Simulation summary

According to DFT-PBE, spinel In₂ZnO₄ (Fd3̄m, #227) (under uniaxial strain of +2% in the [111] direction, other dimensions fixed) has a total energy per atom referenced to zero strain of 3.336 meV/atom and an axial stress under uniaxial loading (tensile positive) of 4.356 GPa. At the rev-vdW-DF2 level, Pt₄S₃Se₄Te (Pm, #6) ((001) in-plane biaxial strain of +2%, no out-of-plane cell relaxation) shows a total energy per atom referenced to zero strain of 6.883 meV/atom and a direction-averaged in-plane stress σip (positive for tension) of 2.553 GPa. At the MACE-MPA-0 (machine-learned potential) level, PbSi₃C₄ (P3m1, #156) (+0.75% uniaxial strain parallel to [112̄0]) shows a total energy per atom referenced to zero strain of 0.614 meV/atom and an axial stress under uniaxial loading (tensile positive) of 2.103 GPa. According to PET-OMat-S (machine-learned potential), HfAl₂SrO₆ (Imm2, #44) (+1% (100) biaxial strain) has a total energy per atom referenced to zero strain of 2.554 meV/atom and a direction-averaged in-plane stress σip (positive for tension) of 3.719 GPa. According to DFT-PBEsol, WSn3O8 (Pmmm) (+0.5% biaxial strain in the (100) plane) has a total energy per atom referenced to zero strain of 0.302 meV/atom and a direction-averaged in-plane stress σip (positive for tension) of 1.131 GPa. According to PET-OMat-S+D3(BJ) (machine-learned potential), CaBa₄O₅ (I4/mmm, #139) (-0.8% (100) biaxial strain) has a total energy per atom referenced to zero strain of 1.017 meV/atom and a direction-averaged in-plane stress σip (positive for tension) of -1.033 GPa. According to PET-OMAD-S (machine-learned potential), CdCu₂GeTe₄ (I4̄, #82) (+0.75% (110) biaxial strain) has a total energy per atom referenced to zero strain of 0.870 meV/atom and a direction-averaged in-plane stress σip (positive for tension) of 0.639 GPa. At the DFT-PBE level, Ga2TeSe (Fmmm) (-0.5% biaxial strain in the (001) plane) shows a total energy per atom referenced to zero strain of 0.368 meV/atom and a direction-averaged in-plane stress σip (positive for tension) of -0.345 GPa. At the rigid-ion Morse (force field) level, Mg4SnSiO8 (P3m1) (+0.5% uniaxial strain along [0001]) shows a total energy per atom referenced to zero strain of 0.205 meV/atom and an axial stress under uniaxial loading (tensile positive) of 1.118 GPa. At the vdW-DF-C09 level, MgSnO₂ (Imma, #74) (+2% (001) biaxial strain) shows a total energy per atom referenced to zero strain of 7.677 meV/atom and a direction-averaged in-plane stress σip (positive for tension) of 3.744 GPa. At the DFT-PBE level, NbTaY₂O₈ (C2, #5) ((010) in-plane biaxial strain of +2.25%, no out-of-plane cell relaxation) (remark: doubtful) shows a total energy per atom referenced to zero strain of 13.70 meV/atom. According to GFN1-xTB (tight binding), WZ AlAs (+0.75% uniaxial strain parallel to [11̄00]) has a total energy per atom referenced to zero strain of 0.297 meV/atom and an axial stress under uniaxial loading (tensile positive) of 0.594 GPa. According to rigid-ion Morse (force field), high-temperature clinoenstatite (MgSiO₃) (+1.5% (001) biaxial strain) has a total energy per atom referenced to zero strain of 2.134 meV/atom and a direction-averaged in-plane stress σip (positive for tension) of 1.957 GPa. According to GFN1-xTB (tight binding), WS₂ (P6₃/mmc, #194) ((0001) in-plane biaxial strain of +3%, no out-of-plane cell relaxation) has a total energy per atom referenced to zero strain of 22.06 meV/atom and a direction-averaged in-plane stress σip (positive for tension) of 6.507 GPa. According to PET-MAD-S 1.6 (machine-learned potential), Pb₃S₂Se (P3̄m1, #164) (+1.6% (0001) biaxial strain) has a total energy per atom referenced to zero strain of 2.862 meV/atom and a direction-averaged in-plane stress σip (positive for tension) of 1.045 GPa. At the PET-OMat-S (machine-learned potential) level, NiCoFe₂B₂ (Pma2, #28) (+1.5% (001) biaxial strain) shows a total energy per atom referenced to zero strain of 4.361 meV/atom and a direction-averaged in-plane stress σip (positive for tension) of 5.172 GPa.